formula	symmetry	method	result
vacancy-ordered double perovskite Rb<sub>2</sub>PdCl<sub>6</sub>	Fm-3m	r2SCAN+rVV10	centroid of the Rb-projected phonon DOS 71 1/cm; centroid of the Pd-projected phonon DOS 208 1/cm; centroid of the Cl-projected phonon DOS 176 1/cm
Ba2Ir3O8	C2/m	r2SCAN	centroid of the Ba-projected phonon DOS 104 1/cm; centroid of the Ir-projected phonon DOS 185 1/cm; centroid of the O-projected phonon DOS 449 1/cm
MgB9N	R-3m	r2SCAN	centroid of the Mg-projected phonon DOS 208 1/cm; centroid of the B-projected phonon DOS 742 1/cm; centroid of the N-projected phonon DOS 727 1/cm
Ba5 O2 Sb2	P4/mmm	r2SCAN+rVV10	centroid of the Ba-projected phonon DOS 80 1/cm; centroid of the Sb-projected phonon DOS 83 1/cm; centroid of the O-projected phonon DOS 250 1/cm
B4 F2 Gd4 O11	C2/c	r2SCAN	centroid of the Gd-projected phonon DOS 131 1/cm; centroid of the B-projected phonon DOS 863 1/cm; centroid of the O-projected phonon DOS 522 1/cm; centroid of the F-projected phonon DOS 248 1/cm
Cl6 Cs2 Ir1 Rb1	Fm-3m	r2SCAN+rVV10	centroid of the Cs-projected phonon DOS 42 1/cm; centroid of the Rb-projected phonon DOS 102 1/cm; centroid of the Ir-projected phonon DOS 148 1/cm; centroid of the Cl-projected phonon DOS 173 1/cm
F6 Sr1 V1	P-1	r2SCAN+U	centroid of the Sr-projected phonon DOS 101 1/cm; centroid of the V-projected phonon DOS 372 1/cm; centroid of the F-projected phonon DOS 293 1/cm
Os1 Se2	Pa-3	r2SCAN	phonon band center 199 1/cm; Debye temperature θ<sub>D</sub> from the average phonon frequency 381 K; largest phonon band gap 8 1/cm; vibrational zero-point energy 37.0 meV atom⁻¹; mass-specific isochoric heat capacity at 298 K 0.198 kJ/(kg K)
Ag1 Al1 S1 Se1	Cc	r2SCAN	centroid of the Ag-projected phonon DOS 69 1/cm; centroid of the Al-projected phonon DOS 318 1/cm; centroid of the Se-projected phonon DOS 152 1/cm; centroid of the S-projected phonon DOS 260 1/cm
Ba3SrCa2W2O12	P1	r2SCAN	centroid of the Ba-projected phonon DOS 98 1/cm; centroid of the Sr-projected phonon DOS 103 1/cm; centroid of the Ca-projected phonon DOS 264 1/cm; centroid of the W-projected phonon DOS 190 1/cm; centroid of the O-projected phonon DOS 391 1/cm
Al1 In2 N3	Cmc2<sub>1</sub>	r2SCAN	centroid of the In-projected phonon DOS 162 1/cm; centroid of the Al-projected phonon DOS 421 1/cm; centroid of the N-projected phonon DOS 546 1/cm
Na3Mg(CO3)2Cl	Fd-3	r2SCAN	centroid of the Na-projected phonon DOS 178 1/cm; centroid of the Mg-projected phonon DOS 327 1/cm; centroid of the C-projected phonon DOS 1024 1/cm; centroid of the O-projected phonon DOS 513 1/cm; centroid of the Cl-projected phonon DOS 124 1/cm